Computed values

Calculations on ordered Sr1.5Ca0.5Sb (space group Immm, orthorhombic) with r2SCAN+rVV10 yield an ε_2^inter(3 eV) of 17 and an ε_2^inter(5 eV) of 5.4.
Calculations on Sc4MgAgAl2 (space group R-3m, rhombohedral) with r2SCAN meta-GGA yield an ε_2^inter(0.5 eV) of 54, an ε_2^inter(0.75 eV) of 29, an ε_2^inter(1 eV) of 19, an ε_2^inter(1.25 eV) of 29, an ε_2^inter(1.5 eV) of 29 and an ε_2^inter(2 eV) of 19.
Calculations on YPdGa4 (space group Cmcm) with r2SCAN meta-GGA yield an ε_2^inter(3 eV) of 16 and an ε_2^inter(5 eV) of 6.3.
Calculations on Ti4Nb3In (space group P4/mmm, tetragonal) with r2SCAN meta-GGA yield an ε_2^inter(0.5 eV) of 101, an ε_2^inter(0.75 eV) of 86, an ε_2^inter(1 eV) of 60, an ε_2^inter(1.25 eV) of 42, an ε_2^inter(1.5 eV) of 31 and an ε_2^inter(2 eV) of 20.